Fe2Co5Ni4Pd [C2/m] | HSE06 (remark: doubtful: the cells may be in different spin or electronic states, so their differences needn't come from the stated change) | density of states within about 0.4 eV of the Fermi level 0.277 states/eV per atom | spin polarisation near the Fermi level -24.18 %
Ti2CuAl [Pmmm], neutral Ti-on-Cu antisite, 32-atom cell | WC | density of states within about 0.4 eV of the Fermi level 0.981 states/eV per atom
Mg8YAg4 [No. 12], neutral vacant Ag site, 26-atom cell | PBEsol | density of states within about 0.4 eV of the Fermi level 0.529 states/eV per atom
Mg3La4 [No. 65], substitutional Sn impurity at the Mg site, 1 in 12 | r2SCAN | density of states within about 0.4 eV of the Fermi level 1.267 states/eV per atom
Sn3Ge2Si [Pmm2] | LDA | density of states within about 0.4 eV of the Fermi level 0.110 states/eV per atom
CsKPt2O4 [Pm], Sr substituting for Cs, 1 in 4 | PBEsol (remark: doubtful: it relaxed to a cell whose proportions differ from the given one's by over 8%) | density of states within about 0.4 eV of the Fermi level 0.522 states/eV per atom
Sr2Au2Ge3 [No. 11] | r2SCAN+SOC | density of states within about 0.4 eV of the Fermi level 0.312 states/eV per atom
Ti6Ru5Ir [Immm] | PBEsol | density of states within about 0.4 eV of the Fermi level 0.477 states/eV per atom | shear modulus (Hill average) 116.3 GPa | Young's modulus (Hill average) 300.0 GPa | Poisson's ratio (Hill average) 0.290 | longitudinal speed of sound in a polycrystal 6.396 km/s | transverse speed of sound in a polycrystal 3.478 km/s